DFT results

According to rev-vdW-DF2, the band of the rock of CH3 bonded to Si (mixed with the bend of OH bonded to two Al; the highest in wavenumber of 3 such; 2 modes per cell) at the reacting site before the step O-SiMe3* + Al2Me6 → O-Al2Me5* + SiMe4 (earlier: SiMe3(NMe2) binds at O-H and loses NMe2 as HNMe2) on OH-terminated α-Al<sub>2</sub>O<sub>3</sub>(0001) with 15.3 bridging OH nm⁻² (1.4 nm² surface cell) (remark: such values missed their lab check in r2SCAN+rVV10) has a mean harmonic wavenumber weighted by IR intensity of 822 cm^-1. At the rev-vdW-DF2 level, the band of the antisymmetric N-C stretch of CH3 bonded to N (3 modes per cell) at the reacting site after the step La-O-H* + Hf(NMe2)4 → La-O-Hf(NMe2)3* + HNMe2 (earlier: LaCp3 binds at O-H and loses Cp as CpH, then H2O replaces the grafted group's Cp with OH, releasing CpH (twice)) on low-cristobalite SiO<sub>2</sub>(101) (single-silanol coverage: 4.9 nm⁻²) (1.6 nm² surface cell) (remark: not checked against measurements; other bonds also changed, which the equation doesn't show; the product may have lower forms) shows an IR intensity per cell from the dynamic dipole normal to the surface of 32 km/mol. According to rev-vdW-DF2, Zr(CH3NCH2)(N(CH3)2)2Cp adsorbed on Al-terminated D023-ZrAl3(110) has a net charge of the adsorbed species by Bader analysis of -1.45 e, a change in work function due to adsorption of one adsorbate per 2.45 nm² of -0.85 eV and a top harmonic vibrational frequency of the adsorbed species of 3175 cm^-1. At the harmonic transition-state theory on r2SCAN+rVV10//rev-vdW-DF2 level, CH<sub>3</sub>N(CH)CH* → CH<sub>3</sub>NCH* + CH* on Al/Ru-terminated RuAl(110) (remark: the same calculation in rev-vdW-DF2 missed its lab check on barriers; the slab's lower magnetic state isn't used) shows a log10(k<sub>f</sub>/s⁻¹) at 200 °C of 8.0, a log10(k<sub>f</sub>/s⁻¹) at 300 °C of 8.9, a log10(k<sub>f</sub>/s⁻¹) at 400 °C of 9.5 and a log10 of the reverse rate constant in s⁻¹ at 300 °C, per site at unit coverages of -3.0. According to r2SCAN with semicore states, an O atom (bonded to 2 Ga and 2 Zn at 1.89 to 2.07 Å) in Ga-Zn-O in the amorphous phase (Ga:Zn at. ratio 1:2) (melt-quench model no. 5, without defects) (remark: such values missed their lab check; a learned potential made the glass) has a ¹⁷O NMR quadrupolar coupling parameter C_Q of 2.46 MHz. According to r2SCAN on HSE06 geometries, Cl on O's site next to Y on Zr's site in monoclinic ZrO2 in P21/c (charge -1, spin 1/2, on the O site with 3 Zr at a mean 2.09 Å, about C1 symmetry, nucleus: Zr with 7 O at 2.06 to 2.29 Å, 3.11 Å from the atom with the most spin) (remark: hardly checked against measurements for such a metal; the orbital term is left out, and may be large; the isotropic part lacks core polarization; in a test radical the isotropic part was over 25% off the all-electron value) has a ⁹¹Zr anisotropic hyperfine coupling constant b (A∥ = a + 2b) of -6.69 MHz. At the r2SCAN+rVV10 level, the reaction O(surface) + Cl2(g) → 2 Cl(surface) + 1/2 O2(g) on Cl-substituted α-MoO<sub>3</sub>(010) (initially bare, 0.8 O replaced per nm², 2 Cl per replaced O) (1.29 nm² supercell) (remark: not checked against measurements; a rebuilt layer, which a real surface needn't reach; the slab may be too thin) shows an average reaction energy from zero to this coverage of 1.10 eV. According to RPBE ΔSCF on r2SCAN+rVV10 geometries, a surface Ti atom (bonded to 8 Si, and to C of the adsorbate; level with the adsorbate-free surface's top heavy atom) beside reacted SiMe3F (split into C3H9Si (on Si and Ti) and F (on Ti)) on clean (001)-oriented C54 TiSi<sub>2</sub> surface (adsorbate coverage of 0.64 per nm²) (remark: its lab check passed, but had no case like this; the thin slab distorts; the surface is metastable, as it has a lower form; its calibration, in a metal, may not carry over; other products may be lower) has a Ti 2p3/2 BE (vs. E<sub>F</sub>, one-point calibration to experiment) of 453.91 eV. According to LAK on r2SCAN geometries, a Zn atom (bonded to 4 O; to 5 O without the defect; 2.57 Å from the defect) at an O vacancy holding two H (charge 0; as two H on metals; the missing O was bonded to 1 In, 1 Ga and 2 Zn; nearest metals Ga at 1.8 Å, Zn at 2.1 Å, In at 2.4 Å, Zn at 2.6 Å and Ga at 3.3 Å) in In-Ga-Zn oxide (amorphous, 1:1:4 metal atomic ratio) (remark: such values missed their lab check; a learned potential made the glass) has a C_Q (e²qQ/h) of ⁶⁷Zn of 20.9 MHz. At the DFT-PBEsol level, migration of the Au interstitial in cubic Y<sub>2</sub>O<sub>3</sub> (path: the lowest for long-range travel, charge +1) (remark: not checked against measurements) shows a minimum eigenvalue of ΔP<sub>ij</sub> = P<sub>ij</sub>(saddle) − ⟨P<sub>ij</sub>(ground state)⟩, averaged over orientations, P being the elastic dipole tensor (positive for expansion) of -4.7 eV, an intermediate principal value of the saddle-point elastic dipole tensor relative to the orientation-averaged ground state (positive = expansive) of 0.0 eV and a largest principal value of the saddle-point elastic dipole tensor relative to the orientationally averaged ground-state dipole tensor (positive for lattice expansion) of 1.2 eV. According to HSE06 ΔSCF on r2SCAN geometries, a Zn atom (neighbours O at 1.93, 1.94 and 2.18 Å; H at 1.61 Å; nearest metal Ga at 2.93 Å; 1.61 Å from the defect) at two interstitial H from a split H2 (charge 0; as one H on metal and a hydroxyl; the metals nearest to either H are Zn at 1.6 Å, Zn at 2.5 Å, In at 2.6 Å, In at 2.6 Å and In at 2.8 Å) in In-Ga-Zn oxide (amorphous, 1:1:2 metal atomic ratio) (remark: not checked against measurements; a learned potential made the glass) has a ΔE<sub>B</sub>(Zn 2p) with respect to the pristine-film Zn average of -0.22 eV. At the r2SCAN+rVV10 level, the reaction Si-H + H2S → Si-SH + H2 of one molecule with one Si-H bond in hydrogenated a-Si containing 10 atomic percent hydrogen (represented by H<sub>12</sub>Si<sub>108</sub>) (at one 1.49 Å bond picked as typical, with the attacked Si bonded to 2 H and 2 Si, and the leaving H to 1 Si, before the molecule comes) (remark: a learned potential made the glass) shows a net charge on the attacked Si by Bader partitioning of 1.39 e and a Bader charge of the leaving hydrogen of -0.64 e.